AgCs2F5 [C2/m, monoclinic], gap: HSE06 by the Bethe-Salpeter equation (on r2SCAN's bands, from HSE06's gap) => excitation energy of the lowest bright exciton (using the HSE06 band gap) 1.64 eV
NaPF6 [R3], gap: HSE06 by the Bethe-Salpeter equation (on r2SCAN's bands, from HSE06's gap) => excitation energy of the lowest bright exciton (using the HSE06 band gap) 8.24 eV
V2MoO8 [P1], gap: HSE06 by the Bethe-Salpeter equation (on r2SCAN's bands, from HSE06's gap) => excitation energy of the lowest bright exciton (using the HSE06 band gap) 3.03 eV
CaBeC2O6 [C2, monoclinic], gap: HSE06 by the Bethe-Salpeter equation (on r2SCAN's bands, from HSE06's gap) => excitation energy of the lowest bright exciton (using the HSE06 band gap) 5.80 eV
Cu2CsI3 [Cmcm, orthorhombic], gap: HSE06 by the Bethe-Salpeter equation (on r2SCAN's bands, from HSE06's gap) => excitation energy of the lowest bright exciton (using the HSE06 band gap) 3.23 eV
Rb2AlTi2BO8 [P3], gap: HSE06 by the Bethe-Salpeter equation (on r2SCAN's bands, from HSE06's gap) => excitation energy of the lowest bright exciton (using the HSE06 band gap) 4.17 eV
PtMgO3 [R-3, rhombohedral], gap: HSE06 by the Bethe-Salpeter equation (on r2SCAN's bands, from HSE06's gap) => excitation energy of the lowest bright exciton (using the HSE06 band gap) 2.95 eV
KNa2VO4 [Pmn21], gap: HSE06 by the Bethe-Salpeter equation (on r2SCAN's bands, from HSE06's gap) => excitation energy of the lowest bright exciton (using the HSE06 band gap) 2.85 eV